compound	symmetry	case	functional	remark	result
Ga3AlP4	P-43m, No. 215	substitutional Co on the Ga site, ordered phase of the alloy	DD-RSH-CAM	this method missed its lab check	maximum stable charge state 0.00 e; lowest stable charge state q -1 e
MgZn3Se4	P-43m, No. 215	substitutional As on the Se site, ordered phase of the alloy	DD-RSH-CAM	a lower state may be missing; a charge may not be stable; a further charge may be stable; this method missed its lab check	maximum stable charge state 5 e
Mg3CdTe4	P-43m, No. 215	substitutional Cu on the Mg site, ordered phase of the alloy	DFT-HSE06	a charge may not be stable; this method missed its lab check	maximum stable charge state 1 e